Calculated properties

Q: What does r²SCAN+rVV10 give for the (103) surface of MgGa2SnAs4 in I-42m?
A: The surface energy per unit area is 0.82 J m⁻².

Q: What does r2SCAN meta-GGA give for the (001) surface of Ba5Nb2O10 in Cmc21 (remark: may be polar)?
A: The surface energy per unit area is 1.22 J m⁻².

Q: What does r2SCAN meta-GGA give for the (110) surface of CuGaTeS in Cc?
A: The surface energy per unit area is 0.44 J m⁻².

Task: estimate the r2SCAN meta-GGA result for Fe3Ni (010) in Cmmm.
Answer: surface energy per unit area 2.40 J m⁻²